When an In atom (bonded to 5 O at 2.07 to 2.34 Å) in InGaZnO$_4$ (amorphous, quench rate = 270 K/ps) (quenched sample no. 8, free of defects) is calculated with r2SCAN meta-GGA (remark: such values missed their lab check, which had only other elements; a learned potential made the glass), the nuclear quadrupole interaction constant C_Q(¹¹⁵In) is 212 MHz and the EFG tensor asymmetry is 0.86.